First-principles data

HSE06 predicts that CuFLiO₃P (Pnma) has a formation energy per atom of -2.02 eV/atom.
r2SCAN+U+rVV10 predicts that Co₃MoO₈Te (P2₁2₁2) has a formation energy per atom of -1.40 eV/atom.